Computed values

CdV$_2$O$_5$Cl$_2$ (P2$_1$/m) | r2SCAN+rVV10 | ΔE$_f$: -2.15 eV atom⁻¹
KCuMnF$_6$ (C2/c) | a test of r2SCAN's magnetic order (no splitting calculated) | mean altermagnetic spin-splitting energy calculated with the HSE06 hybrid functional: 0.000 eV
Sc$_3$Ni$_2$ZnAl$_3$ (P$\bar{6}$2m) | r2SCAN meta-GGA | computed VBM–CBM gap: 0.00 eV
RaSrSnO$_4$ (P4/nmm) | r2SCAN meta-GGA | mass density: 7.29 g/cc | decomposition energy ΔE$_d$ (compound minus competing phases): 10 meV/atom | E$_{coh}$: 5.11 eV atom⁻¹